{"compound": "GaN", "system": "fluorine-for-nitrogen substitution neighboring a magnesium-for-gallium substitution (FN–MgGa), charge 0, spin 1/2, about C1 symmetry, nucleus: Ga with 4 N at 1.94 to 1.95 Å, 3.14 Å from the atom with the most spin", "method": "HSE", "remark": "this charge is never the stable one; the isotropic part lacks core polarization", "⁶⁹Ga isotropic hyperfine coupling [MHz]": 71.7, "⁶⁹Ga anisotropic hyperfine parameter b (A∥ = a + 2b) [MHz]": 3.34}
{"compound": "β-Ga2O3", "space_group": "C2/m", "system": "Li on Ga's site next to Zr on Ga's site, charge 0, spin 1/2, on the Ga site with 4 O at a mean 1.84 Å and the Ga site with 6 O at a mean 2.00 Å, about C1 symmetry, nucleus: Ga with 4 O at 1.83 to 1.86 Å, 3.29 Å from the atom with the most spin", "method": "DD-PBE0 on HSE06 geometries", "remark": "the isotropic part lacks core polarization", "⁶⁹Ga isotropic hyperfine coupling [MHz]": -16.2, "⁶⁹Ga anisotropic hyperfine parameter b (A∥ = a + 2b) [MHz]": 0.48}